InGaZnO4 in a low-density amorphous state at 5.24 g/cm³, Zn atom (bonded to 4 O at 1.90 to 2.10 Å), defect-free, quenched sample 8 | r²SCAN with semicore states (remark: such values missed their lab check; a learned potential made the glass) | nuclear quadrupole coupling constant C_Q of ⁶⁷Zn: -23.3 MHz